We ran PBEsol on Sr₂Pt₆Si (space group C2/m) and found that its θD from elastic constants is 253.1 K. When AgCd2InS4 (space group I-42m) is calculated with PBEsol, the θD from elastic constants is 214.2 K. We ran r2SCAN on TaRh2B4 (space group Immm) (on the lattice of TaCo2B4) and found that its θD from elastic constants is 748.1 K. When Cu2CdSiTe4 (space group Aem2) is calculated with r2SCAN, the θD from elastic constants is 199.2 K. We ran PBEsol on HgMoIr₂ (space group P4/mmm) and found that its θD from elastic constants is 313.9 K. We ran PBEsol on ordered Cs₀.₂₅Rb₀.₇₅GdO₂ (space group R3̄m) and found that its θD from elastic constants is 329.7 K. When TaAu₃ (space group Pmmn) is calculated with PBEsol, the θD from elastic constants is 247.9 K. We ran PBEsol on RhPt₃ (space group Pmmn) and found that its θD from elastic constants is 278.2 K. We ran MACE-MPA-0 (machine-learned potential) on MnGeF₆ (space group P1̄) and found that its θD from elastic constants is 360.2 K. We ran PBEsol on Li7In (space group P-1) and found that its θD from elastic constants is 291.8 K. We ran PET-OMat-S (machine-learned potential) on CaZn₂O₃ (space group Pmmn) and found that its θD from elastic constants is 462.9 K. We ran MACE-MPA-0 (machine-learned potential) on VCu3 (space group P63/mmc) (remark: not the ground state) and found that its θD from elastic constants is 354.1 K.